| formula | space group | case | method | remark | result |
|---|---|---|---|---|---|
| CoGa2RuY2 | Pmc21 | (011)-oriented surface | r2SCAN | on the first side of (011), next to Co, Ga and Y | dissociation barrier of adsorbed N2 (r2SCAN) 0.96 eV; r2SCAN transition-state energy for N2 dissociation -0.58 eV; dissociative chemisorption energy of N2 with fragments on neighbouring sites at the r²SCAN level -2.23 eV |
| AcBi7O48PaSc7Sr16 | P-1 | - | HSE06 | - | formation energy from the elements -2.58 eV/atom |
| Ge6Pd20Th3 | Fm-3m | - | PBEsol | - | modulus of elasticity in shear 35 GPa; E 99 GPa |
| KLiO | Pnma | - | HSE06 | - | formation energy from the elements -1.43 eV/atom |
| O3RhSc | Ibca | - | r2SCAN | - | calculated minimum vertical gap between the valence and conduction bands 0.73 eV |
| CrNb5Se8 | Pm | - | r2SCAN | - | formation energy from the elements -0.94 eV/atom |
| MgAl3As3Te | Pmc21 | - | r2SCAN | - | modulus of elasticity in shear 31 GPa; E 80 GPa |
| Zr3O | P6322 | - | r2SCAN | - | Wulff-shape surface energy Σγ_hkl A_hkl/ΣA_hkl 1.82 J m⁻²; flatness of the minimum-surface-energy crystal shape 1; elongation of the Wulff polyhedron 1.06; sphericity of the equilibrium crystal shape 0.95; formation energy of a 5-nanometer particle -1.256 eV/atom |
| Al3CuSc2 | R-3m | (20-25)-oriented surface | r2SCAN | - | surface energy γ 1.63 J m⁻² |
| MgIn3SiAs4P | C222 | - | r2SCAN | - | cell volume per atom 25.7 Å^3/atom |
| GaGdO3 | Pnma | - | HSE06 | - | cell volume per atom 11.2 Å^3/atom |
| Hg4SeS3 | Pmn21 | - | r2SCAN+rVV10 | - | formation energy from the elements -0.20 eV/atom |
| C16Hf16Sb8Ta4Tl | P-3m1 | - | r2SCAN+rVV10 | - | cell volume per atom 17.1 Å^3/atom |
| IrOsP7Si | Pc | - | HSE06 | - | HSE06 bulk modulus 176 GPa; modulus of rigidity from HSE06 120 GPa; Young's modulus E from the HSE06 hybrid functional 294 GPa |
| NiSn3 | Cmce | - | r2SCAN | - | total magnetic moment per atom 0.00 Bohr magnetons per atom |
| AsPtRhSi | Pmn21 | - | r2SCAN | - | K0 181 GPa |
| RbBiF4 | R-3m | element: F, temperature: 800, vacancies: 0 | PET-MAD corrected by r2SCAN+U, by classical dynamics | - | log Dtr (or upper bound) for F in the ideal lattice from DFT-corrected MLIP MD at T = 800 K -5.06 cm²/s; log F-ion conductivity (or upper bound) of the defect-free crystal at 800 K 0.02 log₁₀ of S/cm; Arrhenius activation energy of fluorine diffusivity in the pristine bulk crystal from MD simulations using a DFT-corrected machine-learning potential 0.20 eV |
| AlIn2N3 | Cmc21 | neutral vacant nitrogen site (Va_N), under nitrogen-rich conditions | r2SCAN+rVV10 | - | E_form 2.07 eV |
| AlBFe | Cmcm | - | r2SCAN | - | largest atomic magnetic moment 1.54 Bohr magnetons; saturation magnetization 0.57 T; modulus of the electron spin polarization P(EF) 20 %; E(lowest non-FM order) − E(FM) 33.4 meV per magnetic atom |
| OSc2Zr | Cmmm | - | r2SCAN | - | elongation of the Wulff polyhedron 1.03; flatness of the minimum-surface-energy crystal shape 1.07; area fraction of the dominant facet family in the Wulff shape 29 %; Wulff-shape surface energy Σγ_hkl A_hkl/ΣA_hkl 1.46 J m⁻²; formation energy of a 5-nanometer particle -1.371 eV/atom; sphericity of the equilibrium crystal shape 0.95 |
| Ge16Sc13 | Cmcm | - | r2SCAN | - | elongation of the Wulff polyhedron 1.07; flatness of the minimum-surface-energy crystal shape 1.1; Wulff-shape surface energy Σγ_hkl A_hkl/ΣA_hkl 1.09 J m⁻²; formation energy of a 5-nanometer particle -0.608 eV/atom; sphericity of the equilibrium crystal shape 0.86 |
| Ta2Te3S | P-3m1 | (0001) surface | r2SCAN+rVV10 | - | vacuum work function 5.05 eV |
| FGeLiO2 | Pnma | - | r2SCAN+rVV10 | - | crystallographic density Dx 4.96 g/cm3; energy relative to competing phases 43 meV per atom; atomization energy per atom 4.83 eV/atom |
| Er3CoI3 | P21/m | (100) surface, no spin | r2SCAN+rVV10 | - | vacuum work function 3.72 eV |